DFT results

1. TiMoSe4 (space group P2/m): LDA (remark: doubtful: it includes the strain energy of another functional's geometry) formation energy -0.75 eV per atom
2. K6 S4 Zn1 (space group No. 186): LDA (remark: doubtful: it includes the strain energy of another functional's geometry) formation energy -1.20 eV per atom
3. As1 In1 P1 Tl1 (space group No. 25): GGA-PBE formation energy -0.03 eV per atom
4. Co1 Ga12 Ho4 (space group No. 229): GGA-PBE formation energy -0.55 eV per atom
5. AlB3N4 (space group Pmm2): SevenNet-0 (machine-learned potential) (remark: doubtful: it includes the strain energy of another functional's geometry) formation energy -0.91 eV per atom
6. C3 Ge1 Ta4 (space group No. 215): revTPSS (remark: doubtful: it includes the strain energy of another functional's geometry) formation energy 0.16 eV per atom
7. O8 Si2 Sn1 Ti1 (space group No. 119): GGA-PBEsol formation energy -2.56 eV per atom
8. La5Si3 (space group I4/mcm): LDA formation energy -0.60 eV per atom
9. S5 Se1 Zn6 (space group No. 115): GGA-PBEsol formation energy -0.80 eV per atom
10. As2 S2 Sn1 Ti1 (space group No. 44): GGA-PBE formation energy -0.42 eV per atom
11. PbCr2GeO6 (space group P4mm): rev-vdW-DF2 formation energy -1.66 eV per atom
12. ordered Hf0.5Ti0.5Ge (space group No. 51): PET-MAD-S 1.6 (machine-learned potential) formation energy -0.44 eV per atom
13. B2 Mn1 Nb2 (space group No. 127): GGA-PBEsol formation energy -0.70 eV per atom
14. O6 Pb1 Sc2 Ti1 (space group No. 123): GGA-PBE formation energy -2.16 eV per atom
15. CuSbTe2 (space group R-3m): PBEsol+SOC formation energy -0.01 eV per atom
16. N2 Ti1 W1 (space group No. 164): r²SCAN (remark: doubtful: it includes the strain energy of another functional's geometry) formation energy -1.04 eV per atom
17. VOF (vanadium(III) oxyfluoride) (space group No. 4): PBE+U formation energy -2.85 eV per atom
18. NiS (nickel(II) sulfide) (space group No. 36): GGA-PBE (remark: doubtful: it includes the strain energy of another functional's geometry) formation energy -0.37 eV per atom [observed: NiS (millerite, R3m): formation enthalpy -84.868 kJ/mol (298.15 K)]
19. Ni2Ge (dinickel germanide) (space group No. 194): LDA formation energy -0.35 eV per atom [observed: Ni2Ge (Pnma): formation enthalpy -26.3 kcal/mol (298 K)]
20. Ca3 O4 Zn1 (space group No. 25): GGA-PBEsol formation energy -2.54 eV per atom
21. Al4 Ni3 Pd1 (space group No. 123): SevenNet-0 (machine-learned potential) formation energy -0.74 eV per atom
22. NbSbCl (space group P3m1): LDA (remark: doubtful: it includes the strain energy of another functional's geometry) formation energy -0.66 eV per atom
23. ordered Zr0.25Hf0.75O2 (space group No. 21): GGA-PBEsol formation energy -3.62 eV per atom
24. Si2 Sn1 (space group No. 225): GGA-PBE formation energy 0.74 eV per atom
25. Cd1 Mg1 O4 Zn2 (space group No. 156), P3m1 ordered phase, 10% dissimilar pairs: RPBE (remark: doubtful: it includes the strain energy of another functional's geometry) formation energy -1.46 eV per atom
26. Br12 Pt1 Rb4 Ti1 (space group No. 164): GGA-PBE formation energy -1.37 eV per atom
27. Mo1 N2 Ru1 (space group No. 156): PET-OMAD-S (machine-learned potential) formation energy -0.04 eV per atom
28. Ag1 Cl6 Li1 Tc1 (space group No. 146): LDA formation energy -1.03 eV per atom
29. La2ScGaO6 (space group P4/mmm): MACE-MPA-0 (machine-learned potential) formation energy -3.14 eV per atom
30. C4 Hf2 Nb1 Ta1 (space group No. 12): BLYP (remark: doubtful: it includes the strain energy of another functional's geometry) formation energy -0.91 eV per atom
31. Sr10As5ClBr4 (space group R-3m): PET-OMat-S (machine-learned potential) formation energy -1.66 eV per atom
32. Fe2 La1 Lu1 Mg2 (space group No. 62): GGA-PBE formation energy 0.15 eV per atom